Simulation summary

crystal  space group  functional  result
monoclinic Sc₂Ta₃N₇  C2/m, No. 12  hybrid DFT (HSE06)  calculated band gap 1.39 eV
tetragonal Sr₂ThIr₈PbGe₂Si₆  P4/mmm, No. 123  DFT (r2SCAN)  calculated density 11.46 g cm⁻³; energy relative to the most stable decomposition products 77 meV atom⁻¹; energy of cohesion 6.04 eV per atom; total density of states (TDOS) at E_F 0.34 per eV per atom